Relaxed structures from a DFT study of the gas-phase ligand exchange Mo(N(CH3)2)4 + SiH2I2 → Mo(N(CH3)2)3I + SiH2IN(CH3)2

They can include metastable forms and fragments. Learned potentials proposed many of the starting structures.

The reactants' complex (8 C, 26 H, 2 I, 1 Mo, 4 N and 1 Si atoms, singlet), relaxed in ωB97X-D3(BJ):
42
pbc="F F F"
Mo -0.183 0.093 -0.019
C -2.405 -1.807 -0.318
H -3.419 -1.377 -0.422
H -2.436 -2.836 -0.722
H -2.168 -1.867 0.754
N -1.412 -1 -1.028
C -1.797 -0.862 -2.428
H -2.773 -0.353 -2.532
H -1.045 -0.291 -2.984
H -1.89 -1.859 -2.898
C 2.729 0.982 0.224
H 3.717 1.164 -0.229
H 2.262 1.948 0.458
H 2.848 0.401 1.149
N 1.868 0.231 -0.716
C 2.419 -1.121 -0.962
H 2.511 -1.651 -0.005
H 3.403 -1.054 -1.446
H 1.736 -1.681 -1.619
C 0.717 -0.439 2.781
H 0.64 0.659 2.763
H 1.762 -0.713 3.022
H 0.081 -0.814 3.605
N 0.291 -0.999 1.504
C 0.429 -2.449 1.491
H 1.463 -2.767 1.725
H 0.156 -2.85 0.504
H -0.233 -2.91 2.247
C -2.082 1.3 1.857
H -3.148 1.298 1.559
H -1.855 0.33 2.319
H -1.953 2.087 2.623
N -1.212 1.556 0.708
C -1.598 2.806 0.065
H -1.508 3.646 0.779
H -2.648 2.772 -0.28
H -0.952 3.02 -0.793
I 1.424 3.599 -2.268
Si 1.438 1.146 -2.236
H 0.977 0.35 -3.389
H -0.041 1.233 -1.64
I 3.885 1.08 -3.2

The reactants' complex (8 C, 26 H, 2 I, 1 Mo, 4 N and 1 Si atoms, singlet), relaxed in ωB97X-V:
42
pbc="F F F"
Mo -0.182 0.091 -0.033
C -2.409 -1.796 -0.325
H -3.424 -1.361 -0.412
H -2.451 -2.823 -0.738
H -2.159 -1.868 0.745
N -1.422 -0.989 -1.045
C -1.832 -0.843 -2.438
H -2.813 -0.334 -2.521
H -1.092 -0.268 -3.009
H -1.935 -1.839 -2.911
C 2.725 1.021 0.229
H 3.721 1.195 -0.214
H 2.252 1.993 0.436
H 2.837 0.463 1.172
N 1.881 0.239 -0.705
C 2.455 -1.113 -0.911
H 2.551 -1.615 0.063
H 3.444 -1.043 -1.39
H 1.789 -1.706 -1.559
C 0.717 -0.455 2.771
H 0.635 0.644 2.766
H 1.764 -0.727 3.01
H 0.085 -0.841 3.595
N 0.291 -1.008 1.491
C 0.429 -2.459 1.472
H 1.463 -2.78 1.711
H 0.159 -2.861 0.483
H -0.237 -2.922 2.227
C -2.081 1.28 1.848
H -3.147 1.285 1.545
H -1.859 0.302 2.3
H -1.955 2.056 2.627
N -1.204 1.553 0.707
C -1.583 2.818 0.089
H -1.489 3.643 0.822
H -2.636 2.797 -0.255
H -0.938 3.05 -0.767
I 1.372 3.584 -2.394
Si 1.434 1.116 -2.247
H 0.967 0.288 -3.377
H -0.037 1.203 -1.606
I 3.914 1.027 -3.249

An intermediate (8 C, 26 H, 2 I, 1 Mo, 4 N and 1 Si atoms, singlet), relaxed in ωB97X-V:
42
pbc="F F F"
Mo -0.094 0.373 -0.004
C -0.311 -1.252 -2.533
H 0.773 -1.298 -2.355
H -0.484 -0.788 -3.524
H -0.697 -2.289 -2.588
N -0.977 -0.497 -1.48
C -2.419 -0.498 -1.675
H -2.686 -0.013 -2.635
H -2.825 -1.529 -1.699
H -2.934 0.05 -0.872
C 2.925 0.733 -0.249
H 3.378 1.743 -0.234
H 3.582 0.084 -0.86
H 2.909 0.353 0.779
N 1.58 0.778 -0.814
C 1.628 1.374 -2.151
H 0.619 1.428 -2.585
H 2.279 0.783 -2.825
H 2.043 2.399 -2.108
C 1.574 -2.092 1.144
H 1.961 -2.221 0.118
H 2.233 -1.399 1.684
H 1.616 -3.071 1.658
N 0.19 -1.581 1.12
C -0.656 -2.674 0.589
H -0.631 -3.545 1.274
H -1.7 -2.349 0.481
H -0.291 -3.007 -0.395
C -2.013 1.987 0.829
H -2.872 2.352 0.238
H -2.032 2.442 1.837
H -2.193 0.895 1.007
N -0.738 2.182 0.161
C -0.1 3.46 0.405
H -0.713 4.284 -0.007
H 0.883 3.481 -0.09
H 0.047 3.655 1.486
I -1.461 -0.77 5.315
Si -0.492 -1.246 2.904
H -1.858 -1.094 2.344
H 0.097 -2.515 3.403
I 0.859 0.893 2.906
